Computed values

Within r2SCAN+rVV10 with HSE06 band edges, the TaN(10-10) (P-62m)/orthorhombic Bi2GeO5(110) contact (remark: this method failed a lab check: a barrier's change between two metals on one substrate) is found to have an electron barrier height of 0.45 eV and a hole barrier height of 2.99 eV.

HgMnCl4 (R-3m) was studied in r2SCAN+U+rVV10, where its zz component of the Hg electric-field-gradient tensor in its principal axis system equals 0.075 ×10²¹ V/m², its Hg quadrupolar asymmetry parameter ηQ equals 0.00, its absolute value of the nuclear quadrupole coupling constant of mercury equals 0.699 MHz and its highest-frequency Hg NQR line equals 0.350 MHz.